At the vdW-DF-C09 level, Na substituting for Sc (15-fold site) in Sc5Ge3 (P63/mcm) (1 in 20) (remark: doubtful: it includes the strain energy of another functional's geometry) shows a substitution energy of 2.06 eV. According to BEEF-vdW, Mo substituting for Ti (MoTi) (site 1 of 3) in tetragonal CoCu<sub>3</sub>Ti<sub>4</sub> (P4mm, tetragonal) (substituted fraction x = 1/16) (remark: doubtful: it includes the strain energy of another functional's geometry) has a substitution energy of 0.31 eV. According to hybrid DFT (HSE06), Bi substituting for Nb (BiNb) in palmierite-type Ba<sub>3</sub>Nb<sub>2</sub>O<sub>8</sub> (substituted fraction x = 1/4) has a substitution energy of 8.27 eV. At the PET-MAD-S 1.6 (machine-learned potential) level, Bi substituting for Si (next to 2 Co and 2 Ni) in Co3NiSi8 (P4/mmm) (1 in 32) shows a substitution energy of 3.44 eV. According to DFT-PBEsol, As substituting for Sn in a sheet of TiNiSnS3 (1 in 6) has a substitution energy of 0.47 eV. At the DFT (r2SCAN) level, Sn substituting for Ca (SnCa) in rhombohedral CaF<sub>6</sub>Mn (R-3, rhombohedral) (substituted fraction x = 1/4) (remark: doubtful) shows a substitution energy of 4.29 eV. According to DFT-PBEsol, Y substituting for Mg (YMg) (4-fold site) in orthorhombic Mg<sub>2</sub>O<sub>4</sub>Si (Cmc2<sub>1</sub>, orthorhombic) (substituted fraction x = 1/12) has a substitution energy of 1.36 eV. At the DFT-PBEsol level, vanadium substituting for Hf in hexagonal B<sub>4</sub>HfTa (P6/mmm, hexagonal) (substituted fraction x = 1/4) shows a substitution energy of 1.36 eV. At the SevenNet-0 (machine-learned potential) level, Li substituting for Sn (LiSn) in Ni3Sn-type Mn<sub>3</sub>Sn (substituted fraction x = 1/6) shows a substitution energy of 0.92 eV. At the DFT-PBEsol level, La substituting for U in UV2 (Fd-3m) (1 in 8) shows a substitution energy of 1.29 eV. At the vdW-DF2 level, Tl substituting for In (TlIn) in rhombohedral CrInO<sub>6</sub>Sr<sub>3</sub> (R-3c, rhombohedral) (substituted fraction x = 1/4) (remark: not the ground state; doubtful: it includes the strain energy of another functional's geometry) shows a substitution energy of 2.18 eV. According to hybrid DFT (HSE06), As substituting for Si (AsSi) in rhombohedral Au<sub>3</sub>RbSi (R3, rhombohedral) (substituted fraction x = 1/7) has a substitution energy of 0.10 eV. According to AM05, Sn substituting for Si (SnSi) in orthorhombic Pt<sub>3</sub>Si (Pnma, orthorhombic) (substituted fraction x = 1/8) (remark: doubtful: it includes the strain energy of another functional's geometry) has a substitution energy of 1.48 eV. According to r2SCAN+D3(BJ), Ru substituting for Mg (RuMg) in MgO<sub>3</sub>Si post-perovskite (Cmcm, orthorhombic) (substituted fraction x = 1/12) has a substitution energy of 6.99 eV. At the hybrid DFT (HSE06) level, P substituting for Sb (PSb) in a sheet of BO<sub>3</sub>Sb (substituted fraction x = 1/6) shows a substitution energy of -0.53 eV. According to DFT (r2SCAN), Br substituting for Se (BrSe) (site 2 of 2) in hexagonal NbSe<sub>2</sub> (P6<sub>3</sub>/mmc, hexagonal) (substituted fraction x = 1/32) (remark: doubtful: it includes the strain energy of another functional's geometry) has a substitution energy of -0.66 eV. At the DFT (r2SCAN) level, Br substituting for Se (BrSe) in trigonal CoHf<sub>6</sub>Se<sub>2</sub> (P31m, trigonal) (substituted fraction x = 1/6) shows a substitution energy of 2.39 eV. At the MACE-MPA-0 (machine-learned potential) level, Se substituting for O (SeO) in tetragonal GeOSc (P4/nmm, tetragonal) (substituted fraction x = 1/8) shows a substitution energy of 6.27 eV. At the hybrid DFT (HSE06) level, Zn substituting for In (Zn<sub>In</sub>) in hexagonal C<sub>2</sub>InSbV<sub>4</sub> (P-6m2, hexagonal) (substituted fraction x = 1/4) shows a substitution energy of 0.13 eV. At the hybrid DFT (HSE06) level, Sr substituting for U (SrU) in tetragonal Ir<sub>2</sub>Si<sub>2</sub>U (I4/mmm, tetragonal) (substituted fraction x = 1/6) shows a substitution energy of 1.19 eV. According to PET-MAD-S 1.6 (machine-learned potential), In substituting for Pt in NbPt2 (Immm) (1 in 18) has a substitution energy of 0.93 eV. According to r2SCAN+D3(BJ), Cl substituting for Se (ClSe) (site 2 of 4) in trigonal HfS<sub>2</sub>Se<sub>2</sub>Sn (P3m1, trigonal) (substituted fraction x = 1/16) has a substitution energy of -0.63 eV. According to DFT-PBEsol, In substituting for Mn in MnAl6 (Cmcm) (1 in 4) has a substitution energy of 3.44 eV. According to DFT-PBEsol, Ta substituting for Ti (next to 6 V) in Ti5V7 (P-3m1) (1 in 15) has a substitution energy of -0.31 eV. According to hybrid DFT (HSE06), Sc substituting for Y (ScY) in hexagonal Al<sub>3</sub>MnSi<sub>2</sub>Y<sub>3</sub> (P-62m, hexagonal) (substituted fraction x = 1/9) (remark: not the ground state; doubtful) has a substitution energy of 0.30 eV. At the MS1 level, a lead-on-molybdenum substitution (PbMo) in AgMoZr6 (C2/m) (1 in 4) (remark: doubtful: it includes the strain energy of another functional's geometry) shows a substitution energy of -0.75 eV. At the HSE06+D3(BJ) level, Se substituting for S (SeS) in rhombohedral FIrS (R3m, rhombohedral) (substituted fraction x = 1/16) (remark: doubtful: it includes the strain energy of another functional's geometry) shows a substitution energy of 0.49 eV. According to r2SCAN+rVV10, Te substituting for P (TeP) (site 1 of 5) in monoclinic BeP<sub>2</sub> (C2/c, monoclinic) (substituted fraction x = 1/16) has a substitution energy of 1.83 eV. At the rev-vdW-DF2 level, Se substituting for S (SeS) (site 3 of 4) in trigonal S<sub>8</sub>Sn<sub>3</sub>Ti (P-3m1, trigonal) (substituted fraction x = 1/24) shows a substitution energy of 0.35 eV. According to hybrid DFT (HSE06), Te substituting for Sb (TeSb) (site 2 of 2) in monoclinic Al<sub>2</sub>As<sub>3</sub>Ga<sub>2</sub>Sb (Cm, monoclinic) (substituted fraction x = 1/6) (remark: doubtful: it includes the strain energy of another functional's geometry) has a substitution energy of 0.64 eV. At the PET-OMat-S (machine-learned potential) level, vanadium substituting for Ti (12-fold site) in rhombohedral TiW (R3, rhombohedral) (substituted fraction x = 1/16) shows a substitution energy of -0.03 eV. At the r2SCAN+rVV10 level, Bi substituting for Sb (BiSb) in cubic HgNaPbSb (F-43m, cubic) (substituted fraction x = 1/8) shows a substitution energy of -0.02 eV.